DFT results

- a-InGaZnO₄ (low density, 5.24 g/cc), In atom (neighbours O at 2.05, 2.10, 2.14, 2.16 and 2.58 Å; nearest metal Zn at 3.07 Å; 2.85 Å from the defect) at an O vacancy holding two H (charge +1; as one H on metal and a hydroxyl; the missing O was bonded to 1 In, 1 Ga and 1 Zn; nearest metals Ga at 1.7 Å, Zn at 2.0 Å, Zn at 2.9 Å, In at 3.0 Å and In at 3.6 Å): HSE06 on r²SCAN geometries (remark: not checked against measurements; a learned potential made the glass; this method's Ga and In couplings were 30 to 70% too small in two measured radicals; the isotropic part lacks core polarization) isotropic ¹¹⁵In hyperfine coupling 307 MHz, principal ¹¹⁵In hyperfine value (smallest in size) 305 MHz, principal ¹¹⁵In hyperfine value (middle in size) 305 MHz, principal ¹¹⁵In hyperfine value (largest in size) 311 MHz